Calculations on AlNO₄ (100) (space group P2₁) (11.6 Å thick film) with DFT (PBEsol) yield an average nearest-neighbor distance of 1.408 angstrom, a z_max − z_min of the slab's atomic positions of 12.40 angstrom and a minimum interatomic distance of 1.190 angstrom.